Within HSE06 hybrid DFT, AgHF2 (P63/mmc) (+2.4% biaxial strain in the (0001) plane) is found to have an εzz (z normal to the (0001) plane) of -2.762 %.